{"formula": "Pt3AgZn2", "sg": "P4/mmm", "case": "neutral antisite Ag on the Pt sublattice (next to 4 Pt and 8 Zn), 24-atom supercell, elemental reference states", "xc": "r²SCAN", "energy of formation [eV]": 0.85}
{"formula": "V3Te2", "sg": "I4/mmm", "case": "neutral Te vacancy, tellurium-rich, 25 atoms/cell", "xc": "r2SCAN+D3(BJ)", "energy of formation [eV]": 1.26}